Task: estimate the LDA result for Be$_2$Hf$_2$AlSb in P$\bar{6}$m2 (-0.8% (0001) biaxial strain).
Answer: electronic DOS in a window of about ±0.2 eV centered on the Fermi energy 0.150 states/eV per atom, energy relative to the unstrained structure 1.650 meV per atom and mean biaxial stress (tension positive) -2.098 GPa

Task: estimate the PBEsol result for δ2-MoN (+0.8% (11$\bar{2}$0) biaxial strain).
Answer: electronic DOS in a window of about ±0.2 eV centered on the Fermi energy 0.476 states/eV per atom, mean Fermi speed 6.882 10⁵ m/s, energy relative to the unstrained structure 2.926 meV per atom and mean biaxial stress (tension positive) 6.156 GPa

Q: What does PBE give for C54-TiSi$_2$ (ε_[010] = -2.4%, uniaxial) (remark: doubtful: the average over energy may be far from the value at the Fermi level itself, and can even change the other way)?
A: The electronic DOS in a window of about ±0.2 eV centered on the Fermi energy is 0.368 states/eV per atom.

Q: What does revPBE give for La$_2$NiLiSb$_4$ in P$\bar{4}$m2 (-1% (100) biaxial strain)?
A: The electronic DOS in a window of about ±0.2 eV centered on the Fermi energy is 0.408 states/eV per atom.

Task: estimate the LDA result for PbSi$_3$C in C2/m.
Answer: electronic DOS in a window of about ±0.2 eV centered on the Fermi energy 0.223 states/eV per atom

Q: What does rev-vdW-DF2 give for CTe3S in Cm?
A: The electronic DOS in a window of about ±0.2 eV centered on the Fermi energy is 0.257 states/eV per atom.

Q: What does PBEsol give for Hf$_2$CoCu in P4/mmm (using the Ti$_2$CoCu cell parameters)?
A: The electronic DOS in a window of about ±0.2 eV centered on the Fermi energy is 0.718 states/eV per atom, the mean Fermi speed is 4.679 10⁵ m/s and the maximum atom-resolved spin moment is 0.000 μ_B.

Q: What does PBE give for Al$_2$Cu in P$\bar{3}$m1 (+2.4% (0001) biaxial strain)?
A: The electronic DOS in a window of about ±0.2 eV centered on the Fermi energy is 0.248 states/eV per atom and the mean biaxial stress (tension positive) is 3.801 GPa.

Q: What does LDA give for Si$_3$C$_2$Ge in I$\bar{4}$m2?
A: The electronic DOS in a window of about ±0.2 eV centered on the Fermi energy is 0.196 states/eV per atom.

Task: estimate the LAK result for Cd$_3$Zn in Pm$\bar{3}$m.
Answer: electronic DOS in a window of about ±0.2 eV centered on the Fermi energy 0.352 states/eV per atom

Task: estimate the r2SCAN result for PbTaNb$_2$O$_6$ in Amm2 (remark: doubtful).
Answer: electronic DOS in a window of about ±0.2 eV centered on the Fermi energy 0.318 states/eV per atom

Q: What does LDA give for HfNbC$_2$ in P4/mmm?
A: The electronic DOS in a window of about ±0.2 eV centered on the Fermi energy is 0.300 states/eV per atom and the mean Fermi speed is 7.017 10⁵ m/s.